Computed values

According to PET-OMat-S (machine-learned potential), BaRu2GeAs (I4mm) has a c44 of 38.15 GPa, a ν_VRH of 0.212, a longitudinal acoustic velocity (polycrystalline average) of 3.962 km s⁻¹, a transverse elastic wave velocity in the polycrystal of 2.394 km s⁻¹ and an elastic Debye temperature θ_D of 281.8 K. At the MACE-MPA-0 (machine-learned potential) level, Hf2Au3 (P4/nmm, tetragonal) shows a c44 of 63.87 GPa and a ν_VRH of 0.387.